Simulation summary

Q: What does r2SCAN+rVV10 give for NbPdBe7 [R-3m]?
A: The E_form is -0.27 eV per atom.

Task: estimate the r²SCAN result for Hf3Cu2Ga [Fd-3m].
Answer: E_form -0.27 eV per atom

Q: What does r²SCAN give for Ta7Nb2Au4C6 [P2/m]?
A: The E_form is -0.51 eV per atom.

Task: estimate the r²SCAN result for Nd4SmTbTa2N8 [C2].
Answer: E_form -1.56 eV per atom

Task: estimate the r²SCAN result for Mg2NiIrAl [I4mm].
Answer: E_form -0.49 eV per atom

Q: What does r²SCAN give for KBiIrO6 [Imm2]?
A: The E_form is -0.96 eV per atom.

Task: estimate the r²SCAN result for Ba6ScAl4IrO15 [Pc].
Answer: E_form -3.00 eV per atom

Q: What does r2SCAN+rVV10 give for half-Heusler LiMgSb [F-43m]?
A: The E_form is -0.68 eV per atom.

Q: What does r²SCAN give for NiTh2O4 [P-3m1]?
A: The E_form is -3.51 eV per atom.

Task: estimate the r²SCAN result for YCrTeO6 [P-31c].
Answer: E_form -2.35 eV per atom

Task: estimate the r²SCAN result for V2OsB2 [Cmmm] (no spin).
Answer: E_form -0.65 eV per atom

Task: estimate the HSE result for ramsdellite TiO2.
Answer: E_form -3.15 eV per atom
When TiO2 (rutile, P42/mnm) is measured, the formation enthalpy is -944.75 kJ/mol (298.15 K, oxygen combustion calorimetry).